Computed values

DFT (r2SCAN) predicts that PdCoSb4 (P21/c) has an average distance from Co to its 6 nearest neighbors of 2.552 angstrom. DFT (r2SCAN) predicts that ScTi3Co4Ni4 (Cm, monoclinic) (remark: doubtful) has an average distance from Co to its 6 nearest neighbors of 2.366 angstrom and an average distance from Ni to its 6 nearest neighbors of 2.388 angstrom.